Calculated properties

According to PBE, rhombohedral Ga7P5As2 [R3m, rhombohedral] (+1.5% (10-10) biaxial strain) has a strain energy per atom of 4.423 meV per atom and an average in-plane stress (tensile positive) of 2.260 GPa.

According to revPBE, SrCuSb [P63/mmc] (+1% uniaxial strain along [0001]) has a strain energy per atom of 0.591 meV per atom and a uniaxial tensile stress (negative in compression) of 0.534 GPa.

According to WC, hexagonal gallium nitride (biaxially strained by +2.4% in the (11-20) plane, cell otherwise fixed) (remark: doubtful: it includes the strain energy of another functional's geometry) has a strain energy per atom of 36.93 meV per atom.

At the PET-OMAD-S+D3(BJ) (machine-learned potential) level, trigonal AlInCu2O4 [P-3m1, trigonal] (-2% (10-10) biaxial strain) shows a strain energy per atom of 10.22 meV per atom and an average in-plane stress (tensile positive) of -7.208 GPa.